DFT results

At the r²SCAN level, Zn3Mg5Sr in Cmcm, no. 63 shows an electronic density of states at the Fermi level N(EF) of 0.38 per eV per atom.
According to r²SCAN, Zn2Pt3La2 in Cmcm, no. 63 has a 450 nm reflectance of 48 %, a 550 nm reflectance of 46 %, a 633 nm reflectance of 56 % and a 650 nm reflectance of 58 %.
According to r²SCAN, PtPd3Ge in C2/m, no. 12 has a Pd–Ge nearest-neighbor distance of 2.50 angstrom and a Pt–Ge nearest-neighbor distance of 2.51 angstrom.
According to r²SCAN, Zn3Ag4MgLa2 in P-4m2, no. 115 has a Fermi-level DOS projected onto La 5d orbitals (per eV per La atom) of 1.49, a Fermi-level DOS projected onto La 4f orbitals (per eV per La atom) of 0.15, a Fermi-level DOS projected onto Ag 4d orbitals (per eV per Ag atom) of 0.049 and a Fermi-level DOS projected onto Zn 3d orbitals (per eV per Zn atom) of 0.009.
According to r²SCAN, Cu4Pt7Rh in P-3m1, no. 164 has a magnetic moment of 0.09 μB per atom.
At the r²SCAN level, Ga4Zn2Zr3 in C2/m, no. 12 shows an electronic density of states at the Fermi level N(EF) of 0.26 per eV per atom.
At the r²SCAN level, AlZn3Y2 in Cm, no. 8 shows an average volume per atom of 20.0 Å³/atom.
At the r²SCAN level, Al3Ir2NiZrSc2 in Amm2, no. 38 shows a 5d orbital population per Ir atom (occupied states) of 8.1, a mean energy of the filled iridium 5d states measured from the Fermi level of -3.03 eV, a 3p orbital population per Al atom (occupied states) of 2.3 and a mean energy of the filled aluminum 3p states measured from the Fermi level of -3.21 eV.
According to r2SCAN+rVV10, C6H14N4S2 in P-1, no. 2 has a 2p orbital population per C atom (occupied states) of 2.7, a VBM-referenced center of mass of the occupied C 2p partial DOS of -5.10 eV, a 1s orbital population per H atom (occupied states) of 0.6, a VBM-referenced center of mass of the occupied H 1s partial DOS of -5.97 eV, a 2p orbital population per N atom (occupied states) of 3.6 and a VBM-referenced center of mass of the occupied N 2p partial DOS of -5.05 eV.
At the r²SCAN level, Bi2Pd9Hf in P4/mmm, no. 123 shows a Fermi-level DOS projected onto Hf 5d orbitals (per eV per Hf atom) of 0.45, a Fermi-level DOS projected onto Pd 4d orbitals (per eV per Pd atom) of 0.42, a Fermi-level DOS projected onto Bi 6s orbitals (per eV per Bi atom) of 0.054 and a Fermi-level DOS projected onto Bi 6p orbitals (per eV per Bi atom) of 1.17.
According to r²SCAN, TiP2O7 in P21, no. 4 has an energy offset between the first and second valence bands of 0.00 eV.
At the r2SCAN+U level, SrBiMn2O6 in I4mm shows a Mn–O nearest-neighbor distance of 1.90 angstrom, a Bi–O nearest-neighbor distance of 2.33 angstrom and a Sr–O nearest-neighbor distance of 2.69 angstrom.